First-principles data

Within DFT-PBEsol, Zn$_{2}$HfSnO$_{6}$ in P2$_{1}$/c (remark: doubtful: the cell and its end members may not have kept one structure) is found to have an energy of mixing from ZnHfO3 and ZnSnO3 in the Pnma structure of 0.415 meV/atom.